We ran PET-MAD scaled to r2SCAN, in a cluster expansion on structures that the potential relaxed and DFT didn't on SrPd3Zn2 [#191] (pair: Pd Zn) (remark: or higher) and found that its DFT-scaled temperature for complete loss of chemical long-range order from an MLIP cluster expansion (CE) is 4000 K.